First-principles data

compound  functional  remark  result
orthorhombic YCrO3 (100) contacted by orthorhombic TiSi (110)  r2SCAN+rVV10 with HSE06 band edges  this method failed a lab check: a barrier's change between two metals on one substrate  electron injection barrier 1.66 eV; hole injection barrier 2.77 eV
MoSeS/MoTeSe vdW heterojunction  r2SCAN+rVV10 with HSE06 band edges  this method failed a lab check: barrier for holes  barrier height for holes going from MoTeSe to MoSeS 0.496 eV
hexagonal Nb3S4 (10-10) deposited on tetragonal Cr5B3 (101)  r2SCAN+rVV10  -  work of separation per unit area 2.64 J/m2; minimum interfacial distance 2.00 Å; Φ(Nb3S4) − Φ(Cr5B3) -1.31 eV
NiSi on Si (111), with segregated Ir  r2SCAN with HSE06 band edges  this method failed its lab check  electron injection barrier 0.61 eV; hole injection barrier 0.51 eV
AlPO4/InGaAs2 interface  r2SCAN with hybrid band edges  a learned potential made the glass; this method failed its lab check  electron barrier height 4.843 eV; hole barrier height 3.701 eV
junction between Ga0.25In0.75As and Al0.125In0.875As, (001) orientation, at the in-plane lattice constant of GaSb  HSE06 + SOC  -  barrier height for electrons going from Ga0.25In0.75As to Al0.125In0.875As 0.156 eV; barrier height for holes going from Ga0.25In0.75As to Al0.125In0.875As 0.098 eV; theoretical energy gap of Ga0.25In0.75As 0.194 eV; theoretical energy gap of Al0.125In0.875As 0.448 eV
junction between β-AlGaO3 and β-Ga1.5Al0.5O3, (−201) orientation, at the in-plane lattice constant of β-AlGaO3  a dielectric-dependent hybrid + SOC  -  barrier height for electrons going from β-AlGaO3 to β-Ga1.5Al0.5O3 -0.518 eV; theoretical energy gap of β-AlGaO3 6.335 eV; theoretical energy gap of β-Ga1.5Al0.5O3 5.650 eV
P-4m2 InGaP2(112) [zincblende (110)] on R-3m KPrS2(10-14)  r2SCAN+rVV10  -  work of separation per unit area 0.63 J/m2; minimum interfacial distance 2.44 Å; interface dipole (ID) 1.43 eV
RhGa on Si (100)  r²SCAN  -  specific interface energy γ_i 0.53 J/m2
crystalline Nb3Mg on amorphous HfO2 with 7 O/nm² between them  r2SCAN with HSE06 band edges  a learned potential made the glass; doubtful  hole injection barrier 4.406 eV
Ti5Si3 on Si (100), with segregated S  r2SCAN with HSE06 band edges  this method failed its lab check  electron injection barrier 0.22 eV; hole injection barrier 0.90 eV
NiAs-type RhTe (10-10) deposited on orthorhombic PdS2 (001)  r2SCAN+rVV10  this method failed a lab check: work of separation  work of separation per unit area 0.38 J/m2
LaC2 on GaN (000-1)  r²SCAN  -  specific interface energy γ_i 0.21 J/m2
face-centered cubic Pd (111) deposited on orthorhombic GeS (100)  r2SCAN+rVV10  -  minimum interfacial distance 2.37 Å; interface dipole (ID) 1.07 eV
trigonal SiO2 (01-11) contacted by delafossite PtCoO2 (0001)  r2SCAN+rVV10 with HSE06 band edges  this method failed a lab check: a barrier's change between two metals on one substrate  electron injection barrier 3.51 eV; hole injection barrier 4.36 eV
I-42d CdSnAs2(101) on I-42d AgAlTe2(101), fit 2  r2SCAN+rVV10 with HSE06 band edges  this method missed its lab check  barrier height for holes going from CdSnAs2 to AgAlTe2 0.63 eV; barrier height for electrons going from AgAlTe2 to CdSnAs2 -1.14 eV
t-HfO2 (100) contacted by orthorhombic Pd3S (001)  r2SCAN+rVV10 with HSE06 band edges  this method failed a lab check: a barrier's change between two metals on one substrate  electron injection barrier 2.71 eV; hole injection barrier 3.59 eV
cubic SrZrO3 (100) grown on TiO2 (100) [P42/mnm]  r2SCAN+rVV10 with HSE06 band edges  -  barrier height for holes going from SrZrO3 to TiO2 -0.56 eV; barrier height for electrons going from TiO2 to SrZrO3 0.92 eV
cubic Laves phase LuIr2 (100) deposited on tetragonal Sr2TiO4 (001)  r2SCAN+rVV10  -  minimum interfacial distance 1.99 Å; interface dipole (ID) 2.54 eV
orthorhombic RuSb2 (110) grown on trigonal Se (10-10)  r2SCAN+rVV10 with HSE06 band edges  -  barrier height for holes going from RuSb2 to Se 0.71 eV; barrier height for electrons going from Se to RuSb2 -0.34 eV
hexagonal Tm (10-10) deposited on anosovite-type Ta3N5 (110)  r2SCAN+rVV10  -  minimum interfacial distance 2.29 Å; interface dipole (ID) -0.59 eV
amorphous Ho0.7Si0.3O1.65 on GaN  r2SCAN with hybrid band edges  a learned potential made the glass; this method failed a lab check: barrier for electrons; 4f levels left out  electron barrier height 2.133 eV
largely disordered LuY on amorphous HfO2  r²SCAN  a learned potential made the glass; this method failed its lab check  effective metal work function 3.375 eV
Ir on 6H-SiC (0001)  r²SCAN  -  specific interface energy γ_i -0.06 J/m2